With SevenNet-l3i5 (machine-learned potential), we obtain for AuLaSnZn2 (space group I4mm) a Hill shear modulus of 13.29 GPa, a Hill-averaged Young's modulus of 37.34 GPa, a C11 of 80.26 GPa, a C12 of 46.15 GPa, a C13 of 64.43 GPa and a C33 of 103.0 GPa.
With DFT-PBEsol, we obtain for Al3NPSb (space group P3m1) a Hill shear modulus of 26.11 GPa, a Hill-averaged Young's modulus of 70.03 GPa, a C11 of 96.57 GPa, a C12 of 45.50 GPa, a C13 of 57.68 GPa and a C33 of 181.2 GPa.
With PET-OMAD-S (machine-learned potential), we obtain for ordered Ga0.5Al1.5BAs3 (space group P3m1) a Hill shear modulus of 44.07 GPa, a Hill-averaged Young's modulus of 111.7 GPa, a C11 of 138.0 GPa, a C12 of 48.95 GPa, a C13 of 42.80 GPa and a C33 of 177.2 GPa.
Calculations on AsCa4Sn (space group P4/mmm) with PET-OMat-S (machine-learned potential) yield a Hill shear modulus of 23.75 GPa, a Hill-averaged Young's modulus of 57.35 GPa, a C11 of 62.48 GPa, a C12 of 24.98 GPa, a C13 of 10.15 GPa and a C33 of 78.43 GPa.
Calculations on Al3GaIn2P6 (space group P1) with PET-OMAD-S (machine-learned potential) yield a Hill shear modulus of 36.83 GPa, a Hill-averaged Young's modulus of 95.05 GPa, a highest phonon frequency at q = 0 for the cell used in the calculation of 433.5 cm⁻¹, a mixing energy relative to InAl2P3 and InGa2P3 in the Cc structure of 0.751 meV per atom, a Hill-averaged Poisson ratio of 0.290 and a theoretical Vickers hardness (Hv, empirical model) of 5.561 GPa.
Calculations on CaZnAl2 (space group R-3m) with PET-OMAD-S (machine-learned potential) yield a Hill shear modulus of 29.14 GPa, a Hill-averaged Young's modulus of 72.03 GPa, a C11 of 108.8 GPa, a C12 of 28.08 GPa, a C13 of 27.48 GPa and a C33 of 51.45 GPa.
Calculations on ordered Sc3Cu2Al0.5In0.5 (space group I4/mmm) with DFT-PBEsol yield a Hill shear modulus of 43.67 GPa, a Hill-averaged Young's modulus of 112.9 GPa, a highest phonon frequency at q = 0 for the cell used in the calculation of 273.4 cm⁻¹, a mixing energy relative to Sc3Cu2Al and Sc3Cu2In in the P4/mmm structure of 5.690 meV per atom, a Hill-averaged Poisson ratio of 0.292 and an aggregate compressional wave velocity VP of 5.363 km s⁻¹.
With PET-OMAD-S (machine-learned potential), we obtain for Hg5S2Se3 (space group R3m) a Hill shear modulus of 13.91 GPa, a Hill-averaged Young's modulus of 38.36 GPa, a C11 of 76.99 GPa, a C12 of 42.23 GPa, a C13 of 38.15 GPa and a C33 of 82.70 GPa.
Calculations on Cl6NaRbTe (space group P312) with PET-MAD-S 1.6 (machine-learned potential) yield a Hill shear modulus of 4.24 GPa, a Hill-averaged Young's modulus of 11.34 GPa, a C11 of 20.84 GPa, a C12 of 11.91 GPa, a C13 of 8.88 GPa and a C33 of 11.56 GPa.
With PET-MAD-S 1.6 (machine-learned potential), we obtain for AuBi3Cu2Sr6 (space group Immm) a Hill shear modulus of 13.30 GPa, a Hill-averaged Young's modulus of 34.82 GPa, a Hill-averaged Poisson ratio of 0.309, an aggregate compressional wave velocity VP of 2.732 km s⁻¹, a speed of sound (shear waves, polycrystal) of 1.435 km s⁻¹ and a ΘD (elastic) of 151.1 K.
Calculations on Mo2Pb3Sb (space group Fmm2) with PET-OMat-S (machine-learned potential) yield a Hill shear modulus of 48.60 GPa, a Hill-averaged Young's modulus of 124.0 GPa, a Hill-averaged Poisson ratio of 0.276, an aggregate compressional wave velocity VP of 3.712 km s⁻¹, a speed of sound (shear waves, polycrystal) of 2.064 km s⁻¹ and a ΘD (elastic) of 241.8 K.
With PET-MAD-S 1.6 (machine-learned potential), we obtain for AgV2 (space group Fmmm) a Hill shear modulus of 44.02 GPa, a Hill-averaged Young's modulus of 120.0 GPa, a Hill-averaged Poisson ratio of 0.363, an aggregate compressional wave velocity VP of 5.093 km s⁻¹, a speed of sound (shear waves, polycrystal) of 2.362 km s⁻¹ and a ΘD (elastic) of 323.2 K.
Calculations on AsBO3Sr3 (space group P6_3/mmc) with DFT-PBEsol yield a Hill shear modulus of 39.58 GPa, a Hill-averaged Young's modulus of 96.92 GPa, a C11 of 138.8 GPa, a C12 of 36.79 GPa and a C13 of 28.56 GPa.
Calculations on ordered Sc0.25In0.5Al0.25N (space group P2/m) with MACE-MPA-0 (machine-learned potential) yield a Hill shear modulus of 106.4 GPa, a Hill-averaged Young's modulus of 269.2 GPa, a Hill-averaged Poisson ratio of 0.265, an aggregate compressional wave velocity VP of 7.189 km s⁻¹, a speed of sound (shear waves, polycrystal) of 4.066 km s⁻¹ and a ΘD (elastic) of 595.9 K.
With MACE-MPA-0 (machine-learned potential), we obtain for CaAg2GaS4 (space group I-42m) a Hill shear modulus of 19.19 GPa, a Hill-averaged Young's modulus of 51.35 GPa, a C11 of 98.38 GPa, a C12 of 54.98 GPa, a C13 of 27.78 GPa and a C33 of 73.01 GPa.
With MACE-MPA-0 (machine-learned potential), we obtain for BaGaZn (space group P4/nmm) a Hill shear modulus of 14.65 GPa, a Hill-averaged Young's modulus of 35.24 GPa, a C11 of 55.85 GPa, a C12 of 9.24 GPa, a C13 of 13.16 GPa and a C33 of 18.18 GPa.
With PET-OMAD-S (machine-learned potential), we obtain for ordered BaSe0.5Te0.5 (space group R-3m) a Hill shear modulus of 19.54 GPa, a Hill-averaged Young's modulus of 49.13 GPa, a C11 of 57.10 GPa, a C12 of 18.91 GPa, a C13 of 24.83 GPa and a C33 of 52.15 GPa.
Calculations on ZrTi2TaN4 (space group R3m) with PET-OMAD-S (machine-learned potential) yield a Hill shear modulus of 137.7 GPa, a Hill-averaged Young's modulus of 352.1 GPa, a C11 of 435.9 GPa, a C12 of 149.9 GPa, a C13 of 204.4 GPa and a C33 of 390.4 GPa.
Calculations on Cs2MgC2O6 (space group R-3m) with MACE-MPA-0 (machine-learned potential) yield a Hill shear modulus of 14.47 GPa, a Hill-averaged Young's modulus of 35.48 GPa, a C11 of 99.50 GPa, a C12 of 40.65 GPa, a C13 of 12.14 GPa and a C33 of 6.57 GPa.
With DFT-PBEsol, we obtain for BaO6SrTeZn (space group F-43m) a Hill shear modulus of 67.36 GPa, a Hill-averaged Young's modulus of 173.5 GPa, a C11 of 201.6 GPa, a C12 of 103.6 GPa and a C44 of 83.40 GPa.
Calculations on K3AuS2 (space group R-3c) with PET-OMAD-S (machine-learned potential) yield a Hill shear modulus of 9.53 GPa, a Hill-averaged Young's modulus of 24.83 GPa, a C11 of 30.87 GPa, a C12 of 14.92 GPa, a C13 of 14.34 GPa and a C33 of 42.25 GPa.
Calculations on Cs3S2Se2Ta (space group Fmm2) with PET-OMAD-S (machine-learned potential) yield a Hill shear modulus of 5.38 GPa, a Hill-averaged Young's modulus of 14.47 GPa, a Hill-averaged Poisson ratio of 0.345, an aggregate compressional wave velocity VP of 2.260 km s⁻¹, a speed of sound (shear waves, polycrystal) of 1.100 km s⁻¹ and a ΘD (elastic) of 110.0 K.
With PET-OMat-S (machine-learned potential), we obtain for YIr (space group P63/mmc) a Hill shear modulus of 40.82 GPa, a Hill-averaged Young's modulus of 108.8 GPa, a C11 of 147.4 GPa, a C12 of 76.56 GPa, a C13 of 81.23 GPa and a C33 of 215.1 GPa.
Calculations on ordered Mo0.5W2.5RuCN (space group C2) with PET-OMat-S (machine-learned potential) yield a Hill shear modulus of 129.1 GPa, a Hill-averaged Young's modulus of 339.1 GPa, a highest phonon frequency at q = 0 for the cell used in the calculation of 745.1 cm⁻¹, a mixing energy relative to Mo3RuCN and W3RuCN in the Imm2 structure of 0.528 meV per atom, a Hill-averaged Poisson ratio of 0.314 and an aggregate compressional wave velocity VP of 5.792 km s⁻¹.